According to DFT (PBE), In2PSb in Pmn21 has a formation energy per atom of -0.15 eV atom⁻¹.
At the DFT (PBEsol) level, TiNbC2 (titanium niobium carbide) in R-3m shows a formation energy per atom of -0.81 eV atom⁻¹.
According to MACE-MPA-0 (machine-learned potential), ScGa2AlN4 (scandium gallium aluminum nitride) in Cm has a formation energy per atom of -0.76 eV atom⁻¹.
At the rev-vdW-DF2 level, Ge2Al2S5 in P-3m1 shows a formation energy per atom of -0.78 eV atom⁻¹.
According to MACE-MPA-0 (machine-learned potential), TiHf2VSi4 (titanium hafnium vanadium silicide) in Pmmm has a formation energy per atom of -0.40 eV atom⁻¹.
At the DFT (PBE) level, IrCu2Al in Cmmm shows a formation energy per atom of -0.15 eV atom⁻¹.
At the DFT-LDA level, CsRb3H2Br2 in I4/mmm shows a formation energy per atom of -1.09 eV atom⁻¹.
At the PET-OMAD-S (machine-learned potential) level, Ag3SBr (silver sulfide bromide) in R32 shows a formation energy per atom of -0.14 eV atom⁻¹.
According to MACE-MPA-0 (machine-learned potential), intermetallic MoSn2 in P6422 has a formation energy per atom of 0.22 eV atom⁻¹.
At the DFT (PBEsol) level, KVOSe in Pmm2 shows a formation energy per atom of -1.27 eV atom⁻¹.
At the vdW-DF-cx level, NiMnSb (nickel manganese antimonide) in I-4m2 (remark: not the ground state; doubtful: it includes the strain energy of another functional's geometry) shows a formation energy per atom of 0.03 eV atom⁻¹.
At the r2SCAN meta-GGA level, NaV2O5 in Pmmn (started as Pmmn) shows a formation energy per atom of -2.59 eV atom⁻¹.